Calculated properties

Q: What does r²SCAN give for Zr₃CuGa₃ (C2/m)?
A: The closest Cu–Ga contact distance is 2.37 angstrom, the closest Ga–Ga contact distance is 2.51 angstrom and the closest Zr–Ga contact distance is 2.78 angstrom.

Q: What does r2SCAN+rVV10 give for C₁₂H₁₈O₅ (Pc)?
A: The closest H–O contact distance is 0.99 angstrom, the closest C–H contact distance is 1.09 angstrom, the closest C–O contact distance is 1.21 angstrom and the closest C–C contact distance is 1.49 angstrom.

Q: What does r²SCAN give for ScRuSb (Pnma)?
A: The L* is 75, the a* coordinate in CIELAB color space is 2, the CIE 1976 b* coordinate is 2 and the CIE 1976 a,b chroma is 3.

Q: What does r²SCAN give for V2MnRu3 (P4/mmm) (remark: metallic, and in good metals electrons carry most of the heat)?
A: The Pugh's ratio B/G is 2.01, the speed of longitudinal sound waves is 6.30 km s⁻¹, the transverse speed of sound is 3.45 km s⁻¹, the mean acoustic wave velocity is 3.85 km s⁻¹, the T_Debye is 479 K and the amorphous limit of the lattice thermal conductivity is 1.3 W/(m K).

Q: What does r²SCAN give for Y₃ZrIn₄ (P4/mmm) (remark: elastically unstable)?
A: The mass density is 6.68 g/cc.

Q: What does r2SCAN+U give for Cs₂UCl₂F₄ (C2/m)?
A: The hull distance is 55 meV per atom and the mass density is 4.41 g/cc.

Task: estimate the r2SCAN shifted to the HSE06 gap result for LiSrCuF₆ (P312).
Answer: lowest photon energy with direct absorption coefficient α_dir ≥ 1 μm⁻¹ 4.57 eV, calculated onset energy in excess of the band gap E_g 0.43 eV, lowest photon energy with direct absorption coefficient α_dir ≥ 10 μm⁻¹ 4.69 eV, direct contribution to the absorption coefficient at 589 nm 0.00 per μm and limiting efficiency of a 0.5-micrometre-thick solar cell based on the direct absorption spectrum 0.0 %

Task: estimate the r2SCAN+rVV10 result for C12H16FeN2O8 (C2/m).
Answer: m_e* (10° from a*) 2.1 m₀, electron effective mass along b 3.4 m₀ and electron effective mass along a direction 10° from [001] 3.8 m₀